{"formula": "ThB2C2", "sg": "P4/mbm, No. 127", "case": "(0 0 1) surface", "xc": "r2SCAN meta-GGA", "r²SCAN adsorption energy E_ads of molecularly adsorbed CH4 [eV]": -0.08}
{"formula": "ordered Zr0.75Ti0.25C", "sg": "Pm-3m, No. 221", "xc": "r2SCAN meta-GGA", "density ρ [g/cc]": 6.17, "decomposition energy ΔEd (compound minus competing phases) [meV per atom]": 71, "E_coh per atom [eV per atom]": 7.45, "D(EF) [per eV per atom]": 0.12}
{"formula": "CuHf32C28S8", "sg": "P3m1, No. 156", "xc": "r2SCAN meta-GGA", "mean atomic volume [A^3/atom]": 14.0}
{"formula": "ordered Sn0.25Ge0.5Si0.25", "sg": "I-42d, No. 122", "case": "start: r²SCAN", "xc": "G0W0@r2SCAN", "minimum over k of Ec(k) − Ev(k) in r2SCAN-based G0W0 [eV]": 1.13, "r2SCAN-based G0W0 direct–fundamental gap difference [eV]": 0.11}